* gaseous Sn(MeCp)2, name: bis(methylcyclopentadienyl)tin: ωB97M-V//ωB97X-D3(BJ) proportion of Sn 5p character in the extra electron's orbital at the rearranged anion geometry 89 %, proportion of C 2p character in the extra electron's orbital at the rearranged anion geometry 10 %, root-mean-square radius of the orbital occupied by the excess electron in the rearranged anion 2.2 Å